Simulation summary

We ran SevenNet-0 (machine-learned potential) on a nanosheet of Pb$_3$GeSe$_4$ and found that its formation energy is -0.26 eV/atom.
We ran SevenNet-0 (machine-learned potential) on PtRhCu2 [C2/m] and found that its formation energy is -0.06 eV/atom.
When SnGa$_8$GeO$_{16}$ [P-1, no. 2] is calculated with MACE-MPA-0+D3(BJ) (machine-learned potential), the formation energy is -2.03 eV/atom.
We ran DFT-PBE on Ti2Si3C5 [R3m] and found that its formation energy is -0.14 eV/atom.